First-principles data

Formula, Case, Method, Remark, Coating-induced work function change [eV]
clean copper (111) surface, "ordered monolayer of the amine C10H6F17N (R-NH2 → RNH2*, R = 1H,1H,2H,2H-perfluorodecyl), 3.64 molecules per square nanometre, with 2 in the computational cell", optB88-vdW on rev-vdW-DF2 geometries, this kind of calculation missed its lab check; such changes were mostly too negative; noisy by about 0.05 eV, -1.34